DFT results

a learned potential, in random cells that it relaxed and DFT didn't gives GaNi4La (P-6m2, No. 187) (pair: Ga Ni) an ordering energy by a learned potential, in cells that it relaxed and DFT didn't of 15 meV per atom.
a learned potential, in random cells that it relaxed and DFT didn't gives Ni17Co3Nb3P6 (R3m, No. 160) (pair: Co Ni) an ordering energy by a learned potential, in cells that it relaxed and DFT didn't of 15 meV per atom.
a learned potential, in random cells that it relaxed and DFT didn't gives SrPdSi3 (I4mm) (pair: Pd Si) an ordering energy by a learned potential, in cells that it relaxed and DFT didn't of 116 meV per atom.
a learned potential, in random cells that it relaxed and DFT didn't gives Be3PtIr3Tc (P4mm, No. 99) (pair: Ir Pt) an ordering energy by a learned potential, in cells that it relaxed and DFT didn't of 19 meV per atom.
a learned potential, in random cells that it relaxed and DFT didn't predicts that PdSrP (P63/mmc, No. 194) (pair: P Pd) has an ordering energy by a learned potential, in cells that it relaxed and DFT didn't of 207 meV per atom.
a learned potential, in random cells that it relaxed and DFT didn't gives BiKCs2 (P63/mmc, No. 194) (pair: Cs K) an ordering energy by a learned potential, in cells that it relaxed and DFT didn't of 33 meV per atom.